Simulation summary

(11-20) HfTaSi2C4 surface [P3m1], 6.5 Å film / r2SCAN meta-GGA / mean NN distance: 1.913 angstrom / separation of the film's two opposite outermost atomic planes: 5.463 angstrom / minimum atomic pair distance r_min: 1.791 angstrom
(110) WPd5Cu4 surface [P4/mmm], 7.9 Å film / PET-OMAD-S (machine-learned potential) / γ_surf: 1.94 J m-2
SbAlTe3 [P-1] / HSE06 hybrid DFT (remark: doubtful: the gap is so narrow that the bands may be inverted) / conduction-band effective mass: 0.21 mₑ
W2C [Pbcn], P substituting for C, 12.5% P / r²SCAN-L / electronic DOS in a window of about ±0.4 eV centered on the Fermi energy: 0.517 states/eV per atom
uranyl metaborate [C2], freestanding sheet, 2 layers / MACE-MPA-0+D3(BJ) (machine-learned potential) / cleavage energy: 0.40 J m-2
Mg4Au5Cu [P4/mmm], Mg-site Mn (14-fold site), 25% Mn / r2SCAN meta-GGA (remark: doubtful: the k-mesh, or the interpolation on it, may be too coarse) / unit-cell parameter a: 3.216 angstrom / cell parameter along the c axis: 16.11 angstrom
(010) Pd7In3 surface [C2/m], 8.2 Å film / r²SCAN+SOC (remark: doubtful: it includes the strain energy of another functional's geometry) / γ_surf: 1.43 J m-2
Zr2TaC2N [P3m1] / HSE06 hybrid DFT (remark: doubtful: it includes the strain energy of another functional's geometry) / formation energy from the elements: -1.15 eV per atom
NpSeO5 [P21/m], freestanding sheet, 1 layer / HSE06+D3(BJ) / ionization energy: 8.12 eV
cubic Laves phase NbCo2, Co-site As, 1 in 16 / DFT-LDA / electronic DOS in a window of about ±0.4 eV centered on the Fermi energy: 1.446 states/eV per atom
Th2N2Se [P-3m1] / HSE06 hybrid DFT / unit-cell parameter a: 4.025 angstrom / cell parameter along the c axis: 7.165 angstrom / ρ: 9.434 g cm⁻³ / mean NN distance: 2.515 angstrom / minimum atomic pair distance r_min: 2.356 angstrom [experimental value: a = 4.029, c = 7.156 Å (Ce2O2S type, X-ray diffraction), density = 9.43 g/cm³ (Ce2O2S type, X-ray density, X-ray diffraction)]
CaAg2TeSe4 [Imma], (110) surface, 14.1 Å film / r²SCAN+rVV10 (remark: doubtful: it includes the strain energy of another functional's geometry) / γ_surf: 0.41 J m-2